Calculated properties

## Al3ZnPt4Y2 (P-4m2)
PBEsol results
optical reflectance for 589 nm light: 59.05 %
589 nm refractive index: 1.728
imaginary part of the refractive index at 589 nm: 3.072
193 nm refractive index: 1.311
imaginary part of the refractive index at 193 nm: 1.768

## PtNb2 (I4/mcm)
PBEsol results
remark: without LO-TO splitting
top zone-centre optical mode: 269 cm^-1

## Al3PtIrMo3 (P3), P3 chemical order, 50% hetero-pairs
HSE06 results
remark: doubtful: it includes the strain energy of another functional's geometry
formation energy per atom: -0.27 eV/atom

## TiSnS2Se2 (Cm)
rev-vdW-DF2 results
D(E) averaged from about 0.2 eV below to about 0.2 eV above EF: 0.238 states/eV per atom

## Sc3Y2Ga2N7 (R3m)
PBEsol results
hole conductivity effective mass (directional harmonic mean): 0.559 m₀

## CH3GeNO (Pnma), at a pressure of 4 GPa
HSE06+D3 results
calculated band gap: 6.46 eV

## Y4SiO8 (C2/m), at a pressure of 1.5 GPa
PBEsol results
cell volume per atom: 13.3 Å³/atom

## Ga3B3As4Bi2 (P3m1)
PBEsol+D3 results
calculated band gap: 0.00 eV

## Rb2KAu3Bi2 (R-3m)
WC results
hole conductivity effective mass (directional harmonic mean): 0.426 m₀

## Al5Cu3NiRh (P4mm), +1% (100) biaxial strain
HSE06 results
remark: doubtful
E_strain: 0.301 meV atom⁻¹

## Bi2Ca5OSe (P4/mmm)
SG4 results
bulk elastic modulus: 48 GPa

## gamma-H4NI
HSE06+D3(BJ) results
calculated band gap: 4.85 eV